With r2SCAN, we obtain for a (100)-oriented La₃ThCN₃ surface (Pm-3m) a surface energy γ of 0.60 J/m2.